DFT results

With RPBE at r2SCAN's lattice, we obtain for B on Si's site next to S on C's site in 4H-SiC (P63mc) (4H polytype, charge 0, C3v symmetry) a mean B–C distance (defect B to 3 C neighbours) of 1.688 Å.